Computed values

formula & space group & theory & result \\
\hline
NdPt2Ge2 & I4/mmm & r²SCAN & formation energy -0.9 eV atom⁻¹ \\
tetragonal GaCrNbO$_6$ & P4$_2$nm & r2SCAN + SOC & magnetocrystalline anisotropy constant 0.085 MJ/m³; magnetocrystalline anisotropy energy 0.050 meV per magnetic atom; magnetic polarization J (spin only) 0.25 T \\
Tl4BiCl7 & C2/m & HSE & calculated band gap 2.5 eV \\
orthorhombic YCo$_2$Al$_{10}$ & Cmcm & r²SCAN & reflectance (λ = 450 nm) 59 %; reflectance (λ = 550 nm) 61 %; reflectance (λ = 633 nm) 62 %; reflectance (λ = 650 nm) 63 % \\
hexagonal CaCuAs & P6$_3$/mmc & r2SCAN shifted to the HSE06 gap & calculated E$_{onset}$ − E$_g$ 0.82 eV; threshold energy for direct absorption of 10 per micrometer 2.20 eV; coefficient of direct absorption for 589 nm light 7.2 per μm; ideal solar cell efficiency for a 0.5 μm thick absorber with direct absorption only 7.9 % \\
monoclinic AgMnP$_2$S$_6$ & C2 & r2SCAN+rVV10 & main component V$_{zz}$ of the EFG tensor at Ag -1.82 ×10²¹ V/m²; EFG asymmetry parameter η at the Ag site 0.29; main component V$_{zz}$ of the EFG tensor at Mn 1.88 ×10²¹ V/m²; EFG asymmetry parameter η at the Mn site 0.55; magnitude of the Mn quadrupole coupling constant 15.0 MHz; highest-frequency Mn NQR line 4.29 MHz \\
SrRh3P2 & C2/m & r²SCAN & number of electrons in occupied 4d states per Rh atom 8.4; E$_F$-referenced center of mass of the occupied Rh 4d partial DOS -2.81 eV; number of electrons in occupied 3p states per P atom 3.6; E$_F$-referenced center of mass of the occupied P 3p partial DOS -4.49 eV \\
trigonal PdIrSbO$_6$ & P-31c & r²SCAN & main component V$_{zz}$ of the EFG tensor at Sb 6.58 ×10²¹ V/m²; EFG asymmetry parameter η at the Sb site 0.00; magnitude of the Sb quadrupole coupling constant 86.4 MHz; highest-frequency Sb NQR line 25.9 MHz; main component V$_{zz}$ of the EFG tensor at O -11.3 ×10²¹ V/m²; EFG asymmetry parameter η at the O site 0.08 \\